First-principles data

formula & case & method & remark & log10 of the reactive uptake coefficient at 300 °C, excluding site blocking by the layer \\
\hline
the reaction N2H4* → NH2NH* + H* on Rh(211) precovered with 1.7 (MeCp) per nm² & 1.78 nm² cell & harmonic transition-state theory on rev-vdW-DF2 & this method missed its lab check on clean surfaces' barriers; the layer has a lower arrangement that the search missed; any barrier to entering the layer is left out & 0.0 \\
reaction HI* → H* + I* on Ru(0001) precovered with 1.3 hfac per nm² & 1.59 nm² cell, hfac: hexafluoroacetylacetonate & harmonic transition-state theory on RPBE//rev-vdW-DF2 & any barrier to entering the layer is left out; the saddle is mainly another motion than the bond's breaking & -1.2 \\
CH$_3$OH* → CH$_2$OH* + H* on Mo(110) precovered with 10.7 O/nm² & 1.12 nm² surface supercell & harmonic transition-state theory on RPBE//rev-vdW-DF2 & the layer has a lower arrangement that the search missed; any barrier to entering the layer is left out & -13.6 \\